First-principles data

crystal & space group & system & method & calculated smallest direct gap [eV] & experimental value \\
\hline
HYO2 & Pmn21 & - & mBJ & 6.659 & - \\
PbTiO₃ (lead titanium oxide) & Pm3̄m, #221 & external pressure of 5 GPa & r2SCAN & 1.909 & - \\
Ge₂SbScSe₅ & - & nanosheet, biaxially strained in plane by +1% & HSE06 & 0.949 & - \\
Bi₂ScLiO₇ & C2, #5 & - & HSE06 & 1.927 & - \\
LuZn3PAs2 & P-6m2 & -0.5% uniaxial strain along [0001] & r2SCAN+D4 & 1.288 & - \\
orthorhombic dibarium silicate & Pnma, #62 & - & r2SCAN & 5.316 & - \\
Pb3Zr2TiO9 & Amm2 & at 6 GPa & PBE & 2.867 & - \\
villiaumite (sodium fluoride) & - & +2% biaxial (001) strain at constant perpendicular cell length & HSE06@PBE & 8.489 & unstrained NaF (Fm-3m): band gap 11.5 eV (approximate value) \\